At the PBEsol ΔSCF on r2SCAN+rVV10 geometries level, a surface O atom (bonded to 2 Hf, and to B of the adsorbate; 0.1 Å below the adsorbate-free surface's top heavy atom) beside intact adsorbed BCl3 on fluorinated monoclinic HfO2(001), with 7.6 bridging F per nm² (coverage 0.95 per nm²) (remark: its lab check passed, but had no case like this; one of several forms of this termination; the surface is metastable, as it has a lower form; partly dissociated, with a bond stretched by over 18%) shows a core-level O 1s binding energy (from the vacuum level of the adsorbate-free surface, calibrated to one measured line) of 537.23 eV and a core-level O 1s binding-energy shift (relative to the substrate's own line) of 0.72 eV.
At the DD-r2SCAN + one-dimensional multiphonon theory with HSE06 coupling level, Pt(Zr) in baddeleyite (ZrO2) (spin magnetic moments of 1 and 0 μB in charge states -1 and -2, respectively, metastable in charge state -1) (remark: one charge is never the lowest (negative U); the host also self-traps holes; from an extrapolated curve; other routes probably dominate; such values missed their lab check badly, and real capture can be far faster) shows a direct multiphonon capture cross-section at 300 K (hole capture at charge -2) of 4.9e-22 cm².
At the PBEsol ΔSCF on r2SCAN+rVV10 geometries level, a W atom (in Cl3W; bonded to 3 Cl, and to 3 Pt of the surface) of the adsorbed product of the step WCl4* → WCl3* + Cl* (earlier: WCl5 dissociates at its bond to Cl) on uncovered (111) face of platinum (at a coverage of 0.94/nm²) (remark: not checked against measurements; the program warned about the relaxation's electronic state; the product may have lower forms; less sure for a transition metal in a compound) shows a core-level W 4f7/2 binding-energy shift (relative to W bonded to 6 F in gaseous WF6, after adding the adsorbate-free surface's work function) of -6.37 eV.
At the DFT (r2SCAN) level, the Sc(Si)–Si(C) center in 4H-SiC (4H polytype, +1 charge state, Si site with 4 C neighbors at 1.88–1.89 Å and C site with 4 Si neighbors at 1.88–1.90 Å) (remark: such values missed their lab check; the frozen core may make Si's shifts 10 to 20% too large) shows an initial-state Si 2p binding-energy shift from the perfect crystal (one atom 4.0 Å from the defect's centre) of 0.56 eV and an initial-state Si 2p binding-energy shift from the perfect crystal (one atom 4.9 Å from the defect's centre) of 1.00 eV.
At the HISS level, interstitial H near the interface of orthorhombic HfO2(100) on amorphous SiO2 (1.0 Å into the amorphous SiO2 from interface 2, bonded to 1 O at charge +1, bonded to 1 Hf + 1 Si at charge -1, Fermi level at the VBM of orthorhombic HfO2, against H2 molecules) (remark: one site in one model; not checked against measurements) shows a formation energy (charge +1) of -5.15 eV and a formation energy (charge -1) of 5.32 eV.
According to DD-PBE0 on HSE06 geometries, Sn on Ge's site next to a vacancy of Si in zinc-blende SiGe in F-43m (an ordered alloy, charge +1, spin 1/2, about Cs symmetry, nucleus: Ge with 3 Si at 2.40 to 2.43 Å, with the most spin) (remark: sensitive to the k-mesh) has a net spin on the atom (in its Voronoi cell) of 0.243 electrons.
According to transition-state theory on r2SCAN+rVV10, the reaction Al(CH3)2* → AlCH3* + CH3* (decomposition of an adsorbed fragment; the group's CH3 moves to a surface Ga atom that is bonded to its site, and its Al atom bonds to a surface P atom that is two bonds from its site) at two bonded surface atoms (Ga-CH3 and P-Al(CH3)2) on (110) face of GaP, otherwise bare (cell area 1.25 nm²) (remark: this method missed its lab check on barriers; the surface rearranged as it relaxed) has a log10 of the rate constant of crossing the barrier in s⁻¹ (from the start of the path, 400 °C) of 9.7, a log10 of the rate constant of crossing the barrier in s⁻¹ (from the start of the path, 550 °C) of 10.2 and a log10 of the rate constant of crossing the barrier in s⁻¹ (from the start of the path, 700 °C) of 10.6.
At the DFT (r2SCAN) level, the B(Be)–F(O) center in wurtzite BeO (charge +1, Cs symmetry, atom: the defect's F, with 3 Be as neighbours) shows a single-atom (Einstein) wavenumber (stiffest axis, with all other atoms held) of 429 cm-1, a single-atom (Einstein) wavenumber (middle axis, with all other atoms held) of 412 cm-1 and a single-atom (Einstein) wavenumber (softest axis, with all other atoms held) of 401 cm-1.
According to DD-RSH-CAM, As on Se's site in MgZn3Se4 in P-43m (an ordered alloy) (remark: this method missed its lab check on levels) has an emission width at 300 K (electron capture at charge 0) of 0.42 eV.
According to r2SCAN+rVV10, the band of the Hf-N stretch of N bonded to two C and Hf (mixed with the N-C stretch of CH3 bonded to N; the lower in wavenumber of 2 such; one mode per cell) at the reacting site before the step O-H* + (O)2Hf(NEtMe)2* → (O)3Hf(NEtMe)* + HNEtMe (earlier: Hf(NEtMe)4 binds at O-H and loses NEtMe as HNEtMe, then the grafted group loses NEtMe as HNEtMe to another O-H) on amorphous SiO2 slab bearing 4.1 OH per square nanometer of surface (1.5 nm² surface cell) (remark: one small patch, and a learned potential made the glass) has a mean length of the stretching bonds of 2.016 Å, a Cartesian force constant between the bond's two atoms (along the bond) of 19.2 eV/Å² and a share of the named motion in the band of 36 %.
According to hybrid DFT (HSE06), Ta(i) in GaAs (charge +2, spin 3/2, about Td symmetry, nucleus: Ga with 4 As at 2.44 to 2.48 Å, 4.72 Å from the atom with the most spin, mean of 12 alike) has a net spin on the atom (in its Voronoi cell) of 0.008 electrons, a net s spin on the atom (in its PAW sphere) of 0.001 electrons, a net p spin on the atom (in its PAW sphere) of 0.001 electrons and a net d spin on the atom (in its PAW sphere) of 0.002 electrons.
At the harmonic transition-state theory on rev-vdW-DF2 level, the reaction TaBr* → Ta* + Br* on Al-terminated Al3Ta(110) precovered with 17.9 Ta per nm² (1.4 nm² cell) (remark: this method missed its lab check on clean surfaces' barriers) shows a log10 of the forward rate constant in s⁻¹ (200 °C) of 11.5, a log10 of the forward rate constant in s⁻¹ (300 °C) of 11.6, a log10 of the forward rate constant in s⁻¹ (400 °C) of 11.7 and a log10 of the backward rate constant in s⁻¹ (300 °C, per site at unit coverages) of 9.4.
At the RPBE on PBEsol geometries level, Ir on Nb's site at the 1/2⟨111⟩ edge dislocation in Nb in Im-3m (Burgers vector 1/2⟨111⟩, line along ⟨112⟩, glide plane (110), one defect per 8.0 Å of line) (remark: the same calculation in r2SCAN missed its lab check in other metals) shows a binding energy to the dislocation (positive if they attract) of 0.07 eV.
According to r2SCAN+rVV10, the band of the antisymmetric N-H stretch of weakly hydrogen-bonded NH2 bonded to Hf and Si (one mode per cell) at the reacting site before the step N-HfCl3* + N2H4 → N-HfCl2(NHNH2)* + HCl (earlier: HfCl4 binds at N-H and loses Cl as HCl) on β-Si3N4(0001) with NH2 and NH coverages of 6.0 and 6.0 nm⁻² (1.5 nm² surface cell) (remark: such values missed their lab check in r2SCAN+rVV10; rough for a hydrogen-bonded group) has an anharmonic wavenumber (Morse estimate) of 3397 cm-1.
At the r2SCAN ΔSCF on r2SCAN+rVV10 geometries level, a C atom (in C5H2F6O2; bonded to H and 2 C) of reacted hexafluoroacetylacetone (enol) (turned into C5H3F6O3 (with OH from the slab, on Ge)) on OH- and H-passivated Ge(100)-2×1 (one of each per dimer, OH lining one side of the row and H the other) (at a coverage of 0.78/nm²) (remark: not checked against measurements; other products may be lower) shows a core-level C 1s binding-energy shift (relative to C bonded to H and 2 C in gaseous Hhfac) of -2.31 eV, an initial-state part of the C 1s shift (relative to C bonded to H and 2 C in gaseous Hhfac) of -0.87 eV and a final-state (screening) part of the C 1s shift (relative to C bonded to H and 2 C in gaseous Hhfac) of -1.44 eV.
According to r2SCAN+rVV10, Mg/Zr co-doped zinc-blende Al0.75Sc0.25N (8.33% Mg and 8.33% Zr, as fractions of cation sites) (relaxed lattice parameters and positions (zero stress), one Al28Sc12Zr4Mg4N48 SQS, no configurational averaging) has an effective coordination number of Al of 4.0, a mean bond length of Al of 1.914 Å, an effective coordination number of Sc of 3.9, a mean bond length of Sc of 2.071 Å, an effective coordination number of Mg of 4.0 and a mean bond length of Mg of 2.074 Å.
At the hybrid DFT (HSE06) level, N_O + H near the interface of amorphous HfO2 on amorphous In3GaZn2O8 (in the amorphous In3GaZn2O8, 2.6 Å away from interface 1) (remark: one site in one model; includes a wider rearrangement of the stack; its depth differs with its charge; the passivant doesn't stay bonded at the defect; a nearby site is lower; a lower state of another sort isn't counted; not checked against measurements) shows a binding energy (positive if bound) relative to a free H atom (charge +5 before and after) of 3.05 eV, a binding energy (positive if bound) relative to a free H atom (Fermi level at the VBM of amorphous In3GaZn2O8) of 4.11 eV and a binding energy (positive if bound) relative to a free H atom (Fermi level at mid-gap of amorphous In3GaZn2O8) of 3.05 eV.
At the rev-vdW-DF2 level, the reaction Zr(cyclo[CCHCHCHCH])* → Zr* + cyclo[CCHCHCHCH]* on Al-terminated D023-ZrAl3(110) (remark: this method puts whole depositions too far uphill) shows a reaction energy (each species adsorbed separately) of 1.69 eV.
According to PBEsol on rescaled r2SCAN geometries, a freestanding [110]-oriented nanowire, 1.01 nm in diameter, of ScAl in Pm-3m (20 atoms per unit cell, composition Al10Sc10) has a largest atomic magnetic moment of 0.28 μB, a lowest atomic magnetic moment (negative if opposed to the largest) of 0.00 μB and a net sum of the atomic magnetic moments (per 20-atom cell) of 1.10 μB.
At the DFT (r2SCAN) level, an In atom (bonded to 6 O; 3.48 Å from the defect) at interstitial H (charge +1; as a hydroxyl; nearest metals Ga at 2.4 Å, Ga at 2.5 Å, Ga at 3.2 Å, Ga at 3.2 Å and In at 3.5 Å) in amorphous In-Ga-Zn oxide (In:Ga:Zn = 2:3:1) (remark: such values missed their lab check, which had only other elements; a learned potential made the glass; includes a lasting rearrangement of the glass; the sign means little, as η is near 1) shows a quadrupole coupling C_Q of ¹¹⁵In of 159 MHz and a field-gradient asymmetry η of 0.91.
According to harmonic transition-state theory on rev-vdW-DF2, the reaction MoO2(acac)2* → MoO2(acac)* + acac* on Mo(110) precovered with 4.6 H per nm² (1.75 nm² cell, acac: acetylacetonate) (remark: this method missed its lab check on clean surfaces' barriers; an adsorbed state may be short-lived; the barrier may be too high, as the path starts above the reactants' lowest state; only an estimate, as no saddle converged; may be too fast, as any rise to the separated fragments isn't counted; further bonds break past the saddle) has a log10 of the forward rate constant in s⁻¹ (200 °C) of 2.0, a log10 of the forward rate constant in s⁻¹ (300 °C) of 4.0 and a log10 of the forward rate constant in s⁻¹ (400 °C) of 5.3.
At the hybrid DFT (HSE06) level, Cd on In's site in In3AlAs4 in P-43m (an ordered alloy, with the pure elements as reservoirs) (remark: not checked against measurements) shows a formation energy with Fermi level in mid gap of 0.81 eV, a most stable charge with Fermi level in mid gap of -1 e, a formation energy with Fermi level at valence band top (charge 0) of 1.15 eV and a formation energy with Fermi level at valence band top (charge -1) of 1.33 eV.
At the rev-vdW-DF2 level, the reaction CCCH2CH2C(O)O* → CCCH2CHC(O)O* + H* on Ir(100) (remark: this method missed its lab check) shows an activation barrier from the adsorbed reactant of 0.96 eV.
According to DFT (r2SCAN), the 10 non-hydroxyl O atoms (those within 4 Å of the defect) at interstitial H (charge +1; as a hydroxyl; nearest metals Zn at 2.3 Å, Zn at 2.5 Å, Zn at 2.5 Å, Zn at 2.5 Å and In at 2.6 Å) in amorphous In-Zn-O with In:Zn = 1:3 (remark: not checked against measurements; a learned potential made the glass; without the cell's charged background, about 0.2 eV higher per unit of positive charge) has a mean initial-state O 1s binding-energy shift (relative to the same atoms without the defect) of 0.17 eV.